Computed values

compound & system & functional & remark & result \\
\hline
bare Co(0001) & surface Co atom (bonded to 9 Co, and to Cl and Mo of the adsorbate; level with the adsorbate-free surface's top heavy atom; one of 4 alike) beside reacted MoCl5 (split into Cl4Mo (on Co) and Cl (on Co)), coverage 1.19 per nm² & r2SCAN on r2SCAN+rVV10 geometries & other products may be lower & atoms-in-molecules (AIM) charge on Co in the ground state 0.17 e; Bader charge on Co in the core-hole state, including the charge of the hole 0.03 e; ground-state μ_spin(Co) 1.91 Bohr magnetons; Co atomic spin moment (core-hole state) 0.52 Bohr magnetons; full span of initial-state Co 2p3/2 XPS shifts within the set of like atoms (highest − lowest) 0.05 eV \\
CoSi2(111) (bare, Si-Co-Si termination) & surface Co atom (bonded to 7 Si, and to In of the adsorbate; 0.5 Å below the adsorbate-free surface's top heavy atom) beside intact adsorbed InCl3, 0.91 nm⁻² coverage & r2SCAN on r2SCAN+rVV10 geometries & at best metastable, as a reacted form is lower & atoms-in-molecules (AIM) charge on Co in the ground state -1.08 e; Bader charge on Co in the core-hole state, including the charge of the hole -0.80 e \\